First-principles data

With r²SCAN+D3(BJ), we obtain for monoclinic GeSi$_3$C$_3$Sn (space group Cm, #8) (+2.25% biaxial strain in the (001) plane) a calculated band gap of 0.00 eV.

Calculations on β-HfNCl (+0.5% biaxial strain in the (0001) plane) with PBE+D3(BJ) yield a strain component in the direction normal to (0001) of -0.366 %.

Calculations on rhombohedral sodium lanthanum iron oxide NaLa$_2$FeO$_6$ (space group R-3, #148) with r²SCAN yield an a of 5.676 Å, a c lattice constant of 13.17 Å, a D$_{calc}$ of 6.134 g/cm3 and an average nearest-neighbor distance ⟨d$_{NN}$⟩ of 1.995 Å.

As measured, Bi (phase not stated) has a density of 9.8 g/cm³ (solid phase). Calculations on cubic Bi (space group Fm-3m, #225) with GGA-PBE (remark: doubtful) yield a D$_{calc}$ of 10.94 g/cm3.

Calculations on Cu2SiO4 (space group I41/amd) with GGA-PBE yield a net spin moment of 0.27 Bohr magnetons per atom.

Calculations on tetragonal ordered Ba$_{0.8}$Sr$_{0.2}$SnO$_3$ (space group P4/mmm, #123) with LAK yield a calculated minimum direct band gap of 2.731 eV.

With MACE-MPA-0 (machine-learned potential), we obtain for rhombohedral Na$_4$Tl$_2$CSe (space group R-3m, #166) a volume of 24.7 Å³/atom.

Calculations on hexagonal ReSSe (space group P6$_3$mc, #186) with PBE+D3(BJ) yield an average DOS within approximately ±0.2 eV of the Fermi level of 0.724 states/eV per atom.